First-principles data

DFT (r2SCAN) gives BaLa4Mg in P4/mmm a density of states N(E) averaged over approximately E_F ± 0.4 eV of 1.328 states/eV per atom. DFT (r2SCAN) gives the neutral hydrogen interstitial (H_{i}) in GeS in Amm2 (24-atom supercell, Ge-rich conditions) (remark: doubtful: it includes the strain energy of another functional's geometry) a formation enthalpy of 0.81 eV. DFT (r2SCAN) predicts that a Sr6Pt2Pd(11-20) slab in P-31m (d_slab = 11.0 Å) has a mean nearest-neighbour (NN) spacing of 2.957 Å, a distance between the top and bottom atomic planes of the slab of 9.748 Å and a shortest interatomic distance of 2.889 Å. PBEsol+SOC predicts that Co in P6/mmm has a density of states N(E) averaged over approximately E_F ± 0.2 eV of 0.743 states/eV per atom, a max. atomic spin moment m_s of 1.642 μB and a largest magnitude of the atomic orbital moment μ_L of 0.069 μB. In the lab, Co (P63/mmc) shows an ordered moment of 1.72 μB (for Co, 0 K, neutron diffraction). DFT (PBEsol) predicts that a neutral neptunium vacancy (V_{Np}) in BaNpP2O8 in C2/c (48-atom cell, chemical potentials of the pure elements) has a formation enthalpy of 9.91 eV. hybrid DFT (HSE06) gives a Si3C(001) slab in Cmcm (d_slab = 5.0 Å) (remark: doubtful: it includes the strain energy of another functional's geometry) a surface energy σ of 1.67 J m⁻². DFT (r2SCAN) gives a Sr3PdCu(100) slab in P2_1/m (d_slab = 14.1 Å) a density of states N(E) averaged over approximately E_F ± 0.2 eV of 0.487 states/eV per atom. SG4 predicts that an YWO4(010) slab in C2/c (d_slab = 10.9 Å) (remark: doubtful: it includes the strain energy of another functional's geometry) has a surface energy σ of 0.77 J m⁻².